Simulation summary

A Se-on-As substitution (SeAs) in anorpiment (arsenic trisulfide) (Wyckoff position 2i (0.06, 0.14, 0.33), at the chemical potential limit that most favours the defect) was studied in r2SCAN+rVV10 with HSE06 band edges, where its formation energy (EF = Eg/2) equals 1.23 eV.
An O self-interstitial (O_i) in AgCu3O2 [R-3m, no. 166] was studied in HSE06 hybrid DFT (remark: further charges may be stable), where its trap level Et − Ev (0/-1) equals 0.77 eV, its trap depth Ec − Et (0/-1) equals 1.18 eV, its trap level Et − Ev (-1/-2) equals 1.89 eV and its trap depth Ec − Et (-1/-2) equals 0.06 eV.
The (010) surface of CaLa3Au2 [Pmc21] (ending in Ca over Au) was studied in r2SCAN meta-GGA, where its surface formation energy equals 0.7 J/m².
a (100)-oriented Mg13Co surface [C2/m, no. 12] (outermost layer Mg, subsurface 2 Mg) was studied in r2SCAN meta-GGA, where its WF equals 3.8 eV.